Q: What does r2SCAN give for La2RhPt3Ge4 (space group P-4m2, tetragonal) (in the La2RhPt3Si4 lattice) (remark: doubtful)?
A: The electronic density of states near the Fermi level (within about 0.2 eV) is 0.530 states/eV per atom.

Q: What does PET-OMat-S (machine-learned potential) give for TaCo7 (space group Fm-3m, cubic)?
A: The compression modulus is 178 GPa.

Q: What does r2SCAN give for MoZrW2C4 (space group P2/m, monoclinic)?
A: The compression modulus is 330 GPa.

Task: estimate the PBEsol result for CsHI2 (space group I4/mcm, tetragonal) (under uniaxial strain of -1% in the [100] direction).
Answer: orientationally averaged effective hole mass (harmonic average) 0.974 m₀, energy difference ΔE with respect to the unstrained lattice 0.127 meV/atom and uniaxial normal stress (compression negative) -0.102 GPa

Task: estimate the HSE06 result for LaGe (space group Cmcm, orthorhombic).
Answer: electronic density of states near the Fermi level (within about 0.2 eV) 0.607 states/eV per atom, average v_F 3.872 10⁵ m/s, modulus of rigidity (Hill average) 45.64 GPa, polycrystalline Young's modulus (Hill) 112.2 GPa, Poisson's ratio from the Hill-averaged bulk and shear moduli 0.229 and polycrystalline longitudinal sound velocity 4.463 km/s

Task: estimate the HSE06 result for MgZnS2 (space group P-4m2, tetragonal) (biaxially strained by +0.75% in the (001) plane).
Answer: theoretical lowest direct bandgap 3.724 eV, energy difference ΔE with respect to the unstrained lattice 0.457 meV/atom and mean in-plane stress σ_∥ (positive = tensile) 0.541 GPa

Task: estimate the SOGGA result for Ti2CdBr4 (space group C2/m, monoclinic).
Answer: compression modulus 17 GPa

Task: estimate the PBEsol result for Ag3AuC4N4S4 (space group P1, triclinic).
Answer: mean atomic volume 18 Å³/atom

Q: What does PBEsol give for CrPt2Ag (space group P4/mmm, tetragonal)?
A: The transverse elastic wave velocity in the polycrystal is 2.422 km/s and the Debye temperature from elastic constants is 329.8 K.

Task: estimate the r²SCAN+rVV10 result for Ni3CuSn3 (space group Cm, monoclinic).
Answer: E_f -0.1 eV per atom

Q: What does OFR2 give for LuHgPb (space group P6_3/mmc, hexagonal)?
A: The electronic density of states near the Fermi level (within about 0.2 eV) is 0.329 states/eV per atom.

Q: What does r2SCAN give for Ga5N3P2 (space group R3m, rhombohedral)?
A: The unit cell dimension a is 3.449 Å, the length of lattice vector c is 42.75 Å, the mass per unit volume is 5.120 g/cm^3, the mean NN distance is 2.047 Å, the minimum first-shell coordination distance d_min of Ga is 1.949 Å and the largest Ga–ligand distance in the first coordination shell is 2.310 Å.

Q: What does RS-DDH+SOC give for PbZrO3 (space group Amm2) (+1.5% shear strain between [100] and [010])?
A: The theoretical lowest direct bandgap is 3.994 eV.

Task: estimate the PET-OMat-S (machine-learned potential) result for LaCoSiP (space group P4/nmm) (on the lattice of LaIrSiP).
Answer: compression modulus 68 GPa

Q: What does PET-OMat-S (machine-learned potential) give for Ag3VF7 (space group Cm, monoclinic)?
A: The mean atomic volume is 15 Å³/atom.

Task: estimate the LDA result for Ni3Au (space group P6_3/mmc, hexagonal) (in the Ni3In lattice).
Answer: electronic density of states near the Fermi level (within about 0.2 eV) 1.961 states/eV per atom, spin polarisation near the Fermi level -77.48 % and highest spin moment of any atom 0.529 μ_B

Task: estimate the PBEsol result for Co8NiAg (space group P3m1, trigonal) (biaxially strained by +3% in the (11-20) plane).
Answer: highest spin moment of any atom 1.693 μ_B, energy difference ΔE with respect to the unstrained lattice 21.69 meV/atom and mean in-plane stress σ_∥ (positive = tensile) 10.29 GPa

Task: estimate the PET-OMat-S (machine-learned potential) result for NiAuPd3In (space group P-6m2, hexagonal).
Answer: mean atomic volume 16 Å³/atom

Task: estimate the SevenNet-0 (machine-learned potential) result for Co3PO7 (space group R3m, rhombohedral) (remark: not the ground state).
Answer: single-crystal elastic constant C44 14.64 GPa, Poisson's ratio from the Hill-averaged bulk and shear moduli 0.371, polycrystalline longitudinal sound velocity 4.705 km/s, transverse elastic wave velocity in the polycrystal 2.133 km/s and Debye temperature from elastic constants 315.3 K

Q: What does PET-OMAD-S+D3(BJ) (machine-learned potential) give for Mg2HfZrN4 (space group P2/m, monoclinic)?
A: The modulus of rigidity (Hill average) is 142.4 GPa, the polycrystalline Young's modulus (Hill) is 341.1 GPa, the Poisson's ratio from the Hill-averaged bulk and shear moduli is 0.198, the polycrystalline longitudinal sound velocity is 7.283 km/s, the transverse elastic wave velocity in the polycrystal is 4.471 km/s and the Debye temperature from elastic constants is 662.5 K.

Task: estimate the HSE06 result for Cu2ZnGeS2Te2 (space group C2, monoclinic) (biaxially strained by +2.4% in the (001) plane).
Answer: largest Cu–ligand distance in the first coordination shell 2.365 Å and lattice strain perpendicular to the (001) planes -2.222 %

Q: What does PET-OMat-S (machine-learned potential) give for BaGe3Te4 (space group Pm)?
A: The E_f is -0.5 eV per atom.

Task: estimate the r²SCAN+D3(BJ) result for Sb2S7 (space group P-1, triclinic).
Answer: mass per unit volume 3.278 g/cm^3, mean NN distance 2.253 Å, unit cell dimension a 6.640 Å, lattice parameter b 6.658 Å, length of lattice vector c 10.87 Å and ⟨d⟩ from the Sb site to its 4 NNs 2.441 Å

Q: What does HSE06 give for CsMg3ZnPAs2 (space group Pmm2, orthorhombic) (biaxially strained by -1% in the (010) plane)?
A: The threshold energy for strong absorption (10 per micrometer) is 2.965 eV, the optical reflectance for 589 nm light is 25.52 %, the refractive index at 589 nm is 3.039, the 589 nm extinction coefficient is 0.096, the refractive index at 193 nm is 1.327 and the 193 nm extinction coefficient is 2.230.

Q: What does rVV10 give for TaFeTe2 (space group P3m1, trigonal) (FM configuration)?
A: The magnetic moment per atom is 0.2 μ_B/atom.

Task: estimate the PBEsol+D3 result for SrAl2P2 (space group P6_3/mmc, hexagonal).
Answer: single-crystal elastic constant C44 41.81 GPa, Poisson's ratio from the Hill-averaged bulk and shear moduli 0.236, polycrystalline longitudinal sound velocity 6.482 km/s, transverse elastic wave velocity in the polycrystal 3.812 km/s and Debye temperature from elastic constants 448.6 K

Task: estimate the PBEsol result for CaPtSn (space group P2_13, cubic) (in the SrPtSn lattice).
Answer: electronic density of states near the Fermi level (within about 0.4 eV) 0.516 states/eV per atom

Q: What does PBEsol give for ZrSnSe2S2 (space group P-4) (+0.8% biaxial strain in the (110) plane)?
A: The energy difference ΔE with respect to the unstrained lattice is 0.186 meV/atom and the mean in-plane stress σ_∥ (positive = tensile) is 0.230 GPa.

Task: estimate the PBEsol result for potarite (PdHg).
Answer: theoretical energy band gap 0.0 eV

Task: estimate the MACE-MPA-0 (machine-learned potential) result for Hf6IrCo (space group I4/mmm, tetragonal).
Answer: E_f -0.3 eV per atom

Q: What does r²SCAN+rVV10 give for Co7Ag (space group Fm-3m)?
A: The theoretical energy band gap is 0.0 eV.

Q: What does WC give for YV2O6 (space group P-31m)?
A: The magnetic moment per atom is 0.1 μ_B/atom.